Computed values

Crystal, Space group, Case, Theory, Remark, Average electron effective mass [m_0]
MgLa2O4, "I4/mmm, tetragonal", -, r²SCAN, -, 0.56
Zn4TeSSe2, "P3m1, trigonal", "SL with (m, n) = (3, 3)", r²SCAN, -, 0.15
Mo2W2SeTe7, Pm, 2 + 2 superlattice, rev-vdW-DF2, -, 0.54
HfSi2C3, "P63mc, hexagonal", -, PBE, doubtful, 0.77
CsSnICl2, "P4/mmm, tetragonal", -, PBE, -, 0.10
Li2SrTaNbO7, P4/mmm, 2 + 2 superlattice, PBEsol, -, 0.41
Al2VSbO8, "P3m1, trigonal", "SL with (m, n) = (1, 1)", optB88-vdW, -, 0.96
CdZnSeS, "Pmm2, orthorhombic", "SL with (m, n) = (1, 1)", PBEsol, -, 0.11